Simulation summary

Formula	Space group	Method	Elastic-constant Debye temperature TD [K]
cubic Al1 Fe1 O2 Sc6	Fm-3m	MACE-MPA-0 (machine-learned potential)	463.9